Simulation summary

transition-state theory on rev-vdW-DF2//r²SCAN+rVV10 (no better than guessing on published processes) run on bare W(110) vs. amorphous Si3N4 (4.3 nm⁻² NH2, 4.3 nm⁻² NH), initial uptake of tetrakis(ethylmethylamido)hafnium after the inhibitor bis(dimethylamino)dimethylsilane (100 Pa; a full layer wherever it stays), precursor pressure at the surface 10 Pa (remark: this method missed its lab check on sticking probabilities; first steps on ideal surfaces, not a film's selectivity; one patch of a glass that a learned potential made; the slab has a lower form; this approach missed its lab check on selectivity; uptake on W(110) may be too high) finished: log10 uptake rate on W(110) minus log10 uptake rate on Si3N4 at 150 °C = -19.6, log10 uptake rate on W(110) minus log10 uptake rate on Si3N4 at 250 °C = -16.3, log10 uptake rate on W(110) minus log10 uptake rate on Si3N4 at 350 °C = -14.0